## hafnium zirconate (Pc), Au dopant on a Hf site (Au_{Hf}), net spin 0 μB at charge +1 and 1 μB at charge 0
r2SCAN + one-dimensional multiphonon theory with HSE06 coupling results
remark: the host also self-traps holes; near or past the s-wave limit, so it only shows fast capture; such values missed their lab check badly, and real capture can be far faster
σp (direct multiphonon, 300 K, q = 0): 1.1e-14 cm²

## α-quartz silicon(IV) oxide, Zr–Ge defect pair (Zr_{Si}–Ge_{Si}), net spin 0 μB at charge 0 and 1 μB at charge -1
HISS + one-dimensional multiphonon theory with HSE06 coupling results
remark: the same atoms are lower as another defect; the pair isn't bound at some charges; one vibration describes it poorly; from an extrapolated curve; such values missed their lab check badly, and real capture can be far faster
electron capture cross section by direct multiphonon emission at room temperature for the defect in charge state 0: 5.9e-21 cm²

## 4H-carborundum (P6_3mc), B dopant on a C site (B_{C}), on the quasi-cubic site of C, net spin 1 μB at charge 0 and 0 μB at charge -1
r2SCAN + one-dimensional multiphonon theory with HSE06 coupling results
remark: the carrier changes its orbital on the way; from an extrapolated curve; near or past the s-wave limit, so it only shows fast capture; such values missed their lab check badly, and real capture can be far faster
σp (direct multiphonon, 300 K, q = -1): 7.1e-13 cm²

## anatase titanium(IV) oxide, Co dopant on a Ti site (Co_{Ti}), net spin 1 μB at charge 0 and 2 μB at charge -1, in a metastable form at charge -1
HSE06 + one-dimensional multiphonon theory results
remark: the same atoms are lower as another defect; a lower electronic state was found; other routes probably dominate; depends on where the coupling is taken; such values missed their lab check badly, and real capture can be far faster
electron capture cross section by direct multiphonon emission at room temperature for the defect in charge state 0: 5.4e-21 cm²
electron capture cross section by direct multiphonon emission at 150 K for the defect in charge state 0: 3.6e-21 cm²
electron capture cross section by direct multiphonon emission at 450 K for the defect in charge state 0: 1.2e-20 cm²
electron capture coefficient Cn at room temperature by direct multiphonon capture, initial charge state 0: 6.8e-14 cm³/s
Ea of the electron capture cross section around 300 K, defect initially in charge state 0: 0.04 eV

## antiferrodistortive strontium titanium trioxide, Cr dopant on a Ti site (Cr_{Ti}), net spin 2 μB at charge 0 and 3 μB at charge -1
r2SCAN + one-dimensional multiphonon theory with HSE06 coupling results
remark: the carrier changes its orbital on the way; depends on the cell's size; may include a distortion of the host itself; from an extrapolated curve; other routes probably dominate; such values missed their lab check badly, and real capture can be far faster
σp (direct multiphonon, 300 K, q = -1): 1.7e-15 cm²

## monoclinic gallium sesquioxide, vacancy–Al defect pair (V_{O}–Al_{Ga}), on the O site with 3 Ga neighbours at a mean 1.91 Å and the Ga site with 6 O neighbours at a mean 2.00 Å, net spin 0 μB at charge +2 and 1 μB at charge +1, in a metastable form at charge +2
HSE06 + one-dimensional multiphonon theory results
remark: one charge is never the lowest (negative U); the pair isn't bound at some charges; one vibration describes it poorly; from an extrapolated curve; other routes probably dominate; such values missed their lab check badly, and real capture can be far faster
electron capture cross section by direct multiphonon emission at room temperature for the defect in charge state +2: 1.2e-15 cm²
electron capture cross section by direct multiphonon emission at 150 K for the defect in charge state +2: 1.9e-18 cm²
electron capture cross section by direct multiphonon emission at 450 K for the defect in charge state +2: 1.1e-14 cm²
electron capture coefficient Cn at room temperature by direct multiphonon capture, initial charge state +2: 2.8e-08 cm³/s
Ea of the electron capture cross section around 300 K, defect initially in charge state +2: 0.17 eV

## elemental silicon, Sn–In defect pair (Sn_{Si}–In_{Si}), net spin 1 μB at charge 0 and 0 μB at charge -1
r2SCAN + one-dimensional multiphonon theory with HSE06 coupling results
remark: the pair isn't bound at some charges; from an extrapolated curve; other routes probably dominate; such values missed their lab check badly, and real capture can be far faster
electron capture cross section by direct multiphonon emission at room temperature for the defect in charge state 0: 2.8e-20 cm²
σp (direct multiphonon, 300 K, q = -1): 8.8e-15 cm²

## aluminium nitride, P dopant on an Al site (P_{Al}), net spin 1 μB at charge -1 and 0 μB at charge -2
DD-r2SCAN + one-dimensional multiphonon theory with HSE06 coupling results
remark: one charge is never the lowest (negative U); such values missed their lab check badly, and real capture can be far faster
electron capture cross section by direct multiphonon emission at room temperature for the defect in charge state -1: 3.2e-18 cm²

## α-Al2O3 (R-3c), C on O's site, net spin 1 μB at charge -1 and 0 μB at charge -2, in a metastable form at charge -1
r2SCAN + one-dimensional multiphonon theory with HSE06 coupling results
remark: from an extrapolated curve; other routes probably dominate; such values missed their lab check badly, and real capture can be far faster
σp (direct multiphonon, 300 K, q = -2): 2.5e-21 cm²

## rutile tin(IV) oxide, Fe dopant on a Sn site (Fe_{Sn}), net spin 4 μB at charge 0 and 5 μB at charge -1
r2SCAN + one-dimensional multiphonon theory with HSE06 coupling results
remark: other routes probably dominate; such values missed their lab check badly, and real capture can be far faster
electron capture cross section by direct multiphonon emission at room temperature for the defect in charge state 0: 4.7e-19 cm²
σp (direct multiphonon, 300 K, q = -1): 2.8e-17 cm²

## baddeleyite-type hafnium(IV) oxide, H–Y defect pair (H_{i}–Y_{Hf}), net spin 1 μB at charge -1 and 0 μB at charge -2, in a metastable form at charge -2
HISS + one-dimensional multiphonon theory with HSE06 coupling results
remark: one charge is never the lowest (negative U); a lower electronic state was found; the pair isn't bound at some charges; such values missed their lab check badly, and real capture can be far faster
electron capture cross section by direct multiphonon emission at room temperature for the defect in charge state -1: 4e-19 cm²

## wurtzite GaN (P63mc), Ca on Ga's site next to Cd on Ga's site, net spin 1 μB at charge -1 and 0 μB at charge -2, in a metastable form at charge -2
r2SCAN + one-dimensional multiphonon theory with HSE06 coupling results
remark: the pair isn't bound at some charges; other routes probably dominate; such values missed their lab check badly, and real capture can be far faster
electron capture cross section by direct multiphonon emission at room temperature for the defect in charge state -1: 2.6e-22 cm²

## ZrSiO4 (I41/amd), Y on Zr's site, net spin 2 μB at charge +1 and 1 μB at charge 0
DD-r2SCAN + one-dimensional multiphonon theory with HSE06 coupling results
remark: the carrier changes its orbital on the way; from an extrapolated curve; near or past the s-wave limit, so it only shows fast capture; such values missed their lab check badly, and real capture can be far faster
σp (direct multiphonon, 300 K, q = 0): 2.4e-14 cm²

## zinc-blende SiGe (F-43m), Ag dopant on a Si site (Ag_{Si}), an ordered alloy, net spin 2 μB at charge -1 and 1 μB at charge -2
HISS + one-dimensional multiphonon theory with HSE06 coupling results
remark: the spin is unsure; from an extrapolated curve; such values missed their lab check badly, and real capture can be far faster
electron capture cross section by direct multiphonon emission at room temperature for the defect in charge state -1: 1.7e-18 cm²

## zinc monoxide, Sb dopant on a Zn site (Sb_{Zn}), net spin 1 μB at charge +2 and 0 μB at charge +1
r2SCAN + one-dimensional multiphonon theory with HSE06 coupling results
remark: one charge is never the lowest (negative U); such values missed their lab check badly, and real capture can be far faster
σp (direct multiphonon, 300 K, q = +1): 7.6e-20 cm²

## orthorhombic disilicon dinitride oxide (Cmc2_1), Sc dopant on a Si site (Sc_{Si}), net spin 2 μB at charge +1 and 1 μB at charge 0
HISS + one-dimensional multiphonon theory with HSE06 coupling results
remark: near or past the s-wave limit, so it only shows fast capture; such values missed their lab check badly, and real capture can be far faster
σp (direct multiphonon, 300 K, q = 0): 8.5e-15 cm²

## indium monophosphide, antisite In on the P sublattice (In_{P}), net spin 3 μB at charge +1 and 2 μB at charge 0
r2SCAN + one-dimensional multiphonon theory with HSE06 coupling results
remark: from an extrapolated curve; other routes probably dominate; depends on where the coupling is taken; such values missed their lab check badly, and real capture can be far faster
electron capture cross section by direct multiphonon emission at room temperature for the defect in charge state +1: 2.4e-18 cm²

## zinc-blende ZnS, missing S atom (V_{S}), net spin 0 μB at charge +2 and 1 μB at charge +1
r2SCAN + one-dimensional multiphonon theory with HSE06 coupling results
remark: one charge is never the lowest (negative U); other routes probably dominate; such values missed their lab check badly, and real capture can be far faster
σp (direct multiphonon, 300 K, q = +1): 1.7e-22 cm²

## gallium monoarsenide, vacancy–Zn defect pair (V_{As}–Zn_{Ga}), net spin 1 μB at charge -1 and 0 μB at charge -2
HSE06 + one-dimensional multiphonon theory results
remark: one charge is never the lowest (negative U); one vibration describes it poorly; such values missed their lab check badly, and real capture can be far faster
electron capture cross section by direct multiphonon emission at room temperature for the defect in charge state -1: 2.4e-16 cm²
electron capture cross section by direct multiphonon emission at 150 K for the defect in charge state -1: 4.4e-17 cm²
electron capture cross section by direct multiphonon emission at 450 K for the defect in charge state -1: 3.8e-16 cm²
electron capture coefficient Cn at room temperature by direct multiphonon capture, initial charge state -1: 1.1e-08 cm³/s
Ea of the electron capture cross section around 300 K, defect initially in charge state -1: 0.04 eV

## BN (F-43m), Zn on B's site, net spin 2 μB at charge +1 and 1 μB at charge 0
DD-r2SCAN + one-dimensional multiphonon theory with HSE06 coupling results
remark: from an extrapolated curve; such values missed their lab check badly, and real capture can be far faster
σp (direct multiphonon, 300 K, q = 0): 1.9e-14 cm²

## alpha-beryllium monoxide, missing O atom (V_{O}), net spin 0 μB at charge -2 and 1 μB at charge -3
HISS + one-dimensional multiphonon theory with HSE06 coupling results
remark: a lower electronic state was found; one charge is never the lowest (negative U); one vibration describes it poorly; the repulsion is overstated; such values missed their lab check badly, and real capture can be far faster
electron capture cross section by direct multiphonon emission at room temperature for the defect in charge state -2: 2.4e-21 cm²

## InGaZnO4 (P2/m), W on In's site next to a vacancy of Zn, with its cations ordered, on the In site with 6 O neighbours at a mean 2.19 Å, net spin 1 μB at charge +2 and 0 μB at charge +1
DD-r2SCAN + one-dimensional multiphonon theory with HSE06 coupling results
remark: the carrier changes its orbital on the way; other routes probably dominate; such values missed their lab check badly, and real capture can be far faster
electron capture cross section by direct multiphonon emission at room temperature for the defect in charge state +2: 1e-21 cm²

## beta-Si3N4 (P63/m), C on Si's site next to C on Si's site, net spin 0 μB at charge 0 and 1 μB at charge -1, in a metastable form at charge -1
DD-r2SCAN + one-dimensional multiphonon theory with HSE06 coupling results
remark: one charge is never the lowest (negative U); the pair isn't bound at some charges; other routes probably dominate; such values missed their lab check badly, and real capture can be far faster
σp (direct multiphonon, 300 K, q = -1): 3.4e-24 cm²

## hexagonal lanthanum sesquioxide (P-3m1), Sn dopant on a La site (Sn_{La}), net spin 1 μB at charge -2 and 0 μB at charge -3
r2SCAN + one-dimensional multiphonon theory with HSE06 coupling results
remark: one charge is never the lowest (negative U); the same atoms are lower as another defect; such values missed their lab check badly, and real capture can be far faster
electron capture cross section by direct multiphonon emission at room temperature for the defect in charge state -2: 1.3e-17 cm²